[Bi(H2O)8]³⁺ in aqueous solution, square antiprismatic, singlet; B3LYP-D4/C-PCM with 12 explicit outer waters; mean bond length from Bi to water: 2.542 Å; mean number of hydrogen bonds donated to the outer waters: 15.5; mean number of hydrogen bonds accepted from the outer waters: 6